First-principles data

* HfO2(-111) (monoclinic, clean surface), surface Hf atom (bonded to 6 O, and to F of the adsorbate; 1.4 Å below the adsorbate-free surface's top heavy atom; one of 2 alike) beside intact adsorbed SiF4, coverage 0.76 per nm²: PBEsol ΔSCF on r²SCAN+rVV10 geometries (remark: its lab check passed, but had no case like this; its calibration, in a metal, may not carry over; at best metastable, as a reacted form is lower; less sure for a transition metal in a compound) core-level Hf 4f7/2 binding energy (from the vacuum level of the adsorbate-free surface, calibrated to one measured line) 21.46 eV